Computed values

## hydroxylated α-cristobalite SiO2(101) (single silanols, 4.9 OH/nm²), C atom (in C7H11Ru; bonded to H, 2 C and Ru) of the adsorbed product of the step O-H* + Ru(EtCp)(dmpd) → O-Ru(dmpd)* + EtCpH (dmpd = 2,4-dimethylpentadienyl), coverage 0.61 × 10¹⁴ cm⁻²
HSE06 ΔSCF on r2SCAN+rVV10 geometries results
remark: its lab check passed, but had no case like this; the product may have lower forms
C 1s XPS peak position on a binding-energy scale zeroed at the adsorbate-free surface's vacuum level and calibrated with one measured line: 290.78 eV

## a-InGaZnO4 (6.9 OH/nm²), C atom (in CH4GaO; bonded to 3 H and Ga) of the adsorbed product of the step O-GaMe2* + H2O → O-GaMe(OH)* + CH4 (earlier: GaMe3 binds at O-H and loses Me as CH4), coverage 0.86 × 10¹⁴ cm⁻²
r2SCAN ΔSCF on r2SCAN+rVV10 geometries results
remark: its lab check passed, but had no case like this; one small patch, and a learned potential made the glass; the surface is metastable, as it has a lower form; the product may have lower forms
C 1s XPS peak position on a binding-energy scale zeroed at the adsorbate-free surface's vacuum level and calibrated with one measured line: 289.45 eV

## O(2×1)/Mo(110) with threefold-hollow adsorption at θ_O = 0.5, C atom (in C6H15O3Si; bonded to 3 H and C; one of 3 alike) of reacted Si(OEt)4 (split into C6H15O3Si (on Mo and O) and C2H5O (on Mo)), coverage 0.89 × 10¹⁴ cm⁻²
PBEsol ΔSCF on r2SCAN+rVV10 geometries results
remark: its lab check passed, but had no case like this; other products may be lower; the hole is probably overscreened in this small cell; a charge-transfer final state, so the main line may lie higher
carbon 1s electron binding energy below the Fermi level after calibration against a single experimental peak: 285.65 eV

## clean Ru(0001), C atom (bonded to H and 2 C, and to 2 Ru of the surface) of intact adsorbed (benzene)(1,3-cyclohexadiene)ruthenium, coverage 0.99 × 10¹⁴ cm⁻²
r2SCAN ΔSCF on r2SCAN+rVV10 geometries results
remark: its lab check passed, but had no case like this; partly dissociated, with a bond stretched by over 18%; at best metastable, as a reacted form is lower
carbon 1s electron binding energy below the Fermi level after calibration against a single experimental peak: 284.66 eV

## hydroxyl-covered (0001) face of alpha-Al2O3 bearing 15.3 bridged OH groups per square nanometre, C atom (in a molecule with no bond to the surface; bonded to H, O and 2 C) of intact adsorbed iPrOH, coverage 0.73 × 10¹⁴ cm⁻²
HSE06 ΔSCF on r2SCAN+rVV10 geometries results
C 1s XPS peak position on a binding-energy scale zeroed at the adsorbate-free surface's vacuum level and calibrated with one measured line: 291.22 eV

## Ir(111)-(2×2)-O (θ = 1/4, fcc sites), C atom (in C10H10Co2O4; bonded to O and 2 Co, and to Ir of the surface) of reacted dicobalt hexacarbonyl tert-butylacetylene (split into C10H10Co2O4 (on Ir), CO (on Ir and O) and CO2 (with O from the slab, with no bond to the surface)), coverage 0.98 × 10¹⁴ cm⁻²
PBEsol ΔSCF on r2SCAN+rVV10 geometries results
remark: its lab check passed, but had no case like this; other products may be lower
carbon 1s electron binding energy below the Fermi level after calibration against a single experimental peak: 285.56 eV

## gaseous pivalic acid (tBuCOOH), C atom (bonded to 3 H and C; one of 3 alike), in the isolated-molecule limit
r2SCAN ΔSCF on r2SCAN+rVV10 geometries results
C 1s binding energy (referenced to the vacuum level, calibrated to one measured line): 290.68 eV
C 1s CLS relative to C coordinated to 4 H in an isolated CH4 molecule: -0.16 eV
C 1s initial-state shift vs. C bound to 4 H in CH4(g): 0.56 eV
electronic relaxation part of the carbon 1s XPS shift, referenced to C attached to 4 H in CH4 vapour: -0.72 eV

## surface-hydroxylated m-HfO2(-111) (2.3 OH_t and 2.3 OH_br per nm²), C atom (bonded to 3 H and N; one of 8 alike) of intact adsorbed Zr(NMe2)4, coverage 0.76 × 10¹⁴ cm⁻²
PBEsol ΔSCF on r2SCAN+rVV10 geometries results
remark: its lab check passed, but had no case like this; at best metastable, as a reacted form is lower
C 1s XPS peak position on a binding-energy scale zeroed at the adsorbate-free surface's vacuum level and calibrated with one measured line: 290.04 eV